Simulation summary

We ran r2SCAN + defect scattering theory on interstitial H next to a vacancy of Ti in Al3Ti (space group I4/mmm) (D022 structure) (remark: not checked against measurements) and found that its average residual resistivity per at.% over crystal directions, dilute limit is 39.1 μΩ cm per at.%, its residual resistivity increase per at.% of defects along [100], dilute limit is 34.9 μΩ cm per at.% and its dilute-limit defect resistivity per at.% for current along c is 47.5 μΩ cm per at.%.

When the complex formed by interstitial N and a Ca-site vacancy in calcium monosilicide (CaSi) (space group #63) is calculated with LAK + defect scattering theory (remark: not checked against measurements), the average residual resistivity per at.% over crystal directions, dilute limit is 93.0 μΩ cm per at.%.

When the rearranged defect that replaces one Al with C in platinum dialuminide (PtAl2) (space group #225) is calculated with LAK + defect scattering theory (remark: not checked against measurements; less reliable, as a host atom has left its site), the residual resistivity per atomic percent in the dilute limit is 14.9 μΩ cm per at.%.

When the complex formed by interstitial O and an Al-site vacancy in Al8Mo3 (space group #12) (vacancy on the 4i Al site whose nearest neighbor is Al at 2.68 Å, cell with β = 101°) is calculated with PBEsol + defect scattering theory (remark: not checked against measurements; only the initial slope, as a whole at.% may add far less; may not be converged with the cell's size), the average residual resistivity per at.% over crystal directions, dilute limit is 1840 μΩ cm per at.%.

We ran r2SCAN + defect scattering theory on the complex formed by interstitial O and a Zr-site vacancy in Zr4Al3 (space group #191) (vacancy on the 2d Zr site) (remark: not checked against measurements; only metastable, as the same atoms are lower as a pair) and found that its average residual resistivity per at.% over crystal directions, dilute limit is 49.8 μΩ cm per at.%, its residual resistivity increase per at.% of defects along [100], dilute limit is 63.3 μΩ cm per at.% and its dilute-limit defect resistivity per at.% for current along c is 22.8 μΩ cm per at.%.

We ran LAK + defect scattering theory on N at a vacancy of Ni near Ni on Al's site in Ni2Al3 (space group #164) (replacing one 1a Al atom) (remark: not checked against measurements) and found that its average residual resistivity per at.% over crystal directions, dilute limit is 37.3 μΩ cm per at.%.

We ran PBEsol + defect scattering theory on an added Y atom in Al2Y (space group Fd-3m) (having taken the site of one Al, which it pushed off) (remark: not checked against measurements; less reliable, as a host atom has left its site) and found that its residual resistivity per atomic percent in the dilute limit is 70.9 μΩ cm per at.%.

When the complex formed by interstitial O and an Al-site vacancy in Pt2Al3 (space group #164) (vacancy on the 1a Al site) is calculated with LAK + defect scattering theory (remark: not checked against measurements; only metastable, as the same atoms are lower as a pair), the average residual resistivity per at.% over crystal directions, dilute limit is 40.4 μΩ cm per at.%.